Relaxed structures from a DFT study of the gas-phase ligand exchange TaH3Br2 + BH3 → TaH4Br + BH2Br

They can include metastable forms and fragments. Learned potentials proposed many of the starting structures.

The reactants' complex (1 B, 2 Br, 6 H and 1 Ta atoms, singlet), relaxed in ωB97X-D3(BJ):
10
pbc="F F F"
Ta 0.121 -0.738 -0.257
Br -2.064 -1.426 -1.089
Br 1.378 -2.773 -0.73
H 1.276 -0.036 -1.351
H 0.905 0.876 0.574
H 0.575 -1.103 1.383
B -0.283 1.306 0.438
H -0.956 0.39 1.002
H -0.496 1.091 -0.795
H -0.456 2.413 0.825
